With HSE06+D3(BJ), we obtain for stibnite antimony(III) sulfide (-1.5% uniaxial strain along [001]) a calculated smallest valence-to-conduction band gap at the same k-point of 1.920 eV. As measured, unstrained Sb2S3 (Pnma) has a smallest direct gap of 1.72 eV (single crystal, optical absorption). Calculations on Mg2YSbO6 in #146 (+2.4% shear strain between [0001] and [1-100]) with r2SCAN yield a calculated smallest valence-to-conduction band gap at the same k-point of 4.407 eV. With HSE06, we obtain for hemusite (Cu6SnMoS8) (+1.8% shear strain between [110] and [001]) a calculated smallest valence-to-conduction band gap at the same k-point of 1.815 eV, a directional harmonic mean hole mass ⟨1/mh*⟩⁻¹ of 0.625 m_e, a strain energy of 0.608 meV/atom and a shear stress component of 0.537 GPa. Calculations on zinc telluride in #136 (+3% shear strain between [110] and [001]) with HSE06 yield a calculated smallest valence-to-conduction band gap at the same k-point of 2.209 eV, a median photon energy hν for optical transitions of 5.358 eV, a strain energy of 1.602 meV/atom and a shear stress component of 0.561 GPa. Measurements on unstrained ZnTe (F-43m) find a band gap of 2.26 eV (298 K). Calculations on RuIn3 in #136 (-2.4% uniaxial strain along [100], other dimensions held) with HSE06 yield a calculated smallest valence-to-conduction band gap at the same k-point of 1.134 eV, a strain energy of 8.254 meV/atom and a uniaxial stress (tension positive) of -4.473 GPa. With HSE06, we obtain for CaSiP2O8 in #15 (-2.4% uniaxial strain along [001]) a calculated smallest valence-to-conduction band gap at the same k-point of 8.010 eV. Calculations on ZnInGaSe3Te in #1 (+2.4% uniaxial strain along [100]) with HLE17 yield a calculated smallest valence-to-conduction band gap at the same k-point of 1.565 eV. Calculations on C2H8N2 in #14 (at 4 GPa) with HSE06+D3 yield a calculated smallest valence-to-conduction band gap at the same k-point of 6.235 eV.